Simulation summary

| formula | space group | system | theory | average volume per atom [A^3/atom] |
|---|---|---|---|---|
| Te2Se | P63mc | at 1.5 GPa | HSE06+D3(BJ) | 26.9 |
| TaTiCo | Ima2, No. 46 | - | DFT (r2SCAN) | 14.9 |
| BaIrGe₃ | Fmm2, No. 42 | - | PET-OMAD-S (machine-learned potential) | 20.8 |
| GaAl₂P₃ | I-4m2, No. 119 | uniaxially strained by +2.4% along [001] | MACE-MPA-0+D3(BJ) (machine-learned potential) | 20.3 |
| Ba₂ZnSeO₆ | Fm-3m, No. 225 | - | hybrid DFT (HSE06) | 12.6 |
| InGa3P2Sb2 | P3m1 | +3% biaxial strain in the (0001) plane | DFT (r2SCAN) | 27.1 |
| SrVNO₂ | P4mm, No. 99 | - | hybrid DFT (HSE06) | 12.6 |
| CaAlF₆ | Fm-3m, No. 225 | uniaxially strained by +1.5% along [111] | DFT (r2SCAN) | 16.5 |
| Pd5SnSe2 | I4/mmm | +3% biaxial strain in the (001) plane | rVV10 | 19.4 |
| calcium magnesium nitride (CaMg₂N₂) | P-3m1, No. 164 | uniaxially strained by -2.25% along [0001] | BLYP | 13.4 |
| MgSnSSe | C2/m, No. 12 | - | GAM | 24.9 |
| SrAu2O2 | I41/amd | - | r2SCAN+D4 | 17.3 |